Mn2ZrTiO6 (R3) by revPBE => calculated Eg^dir 1.263 eV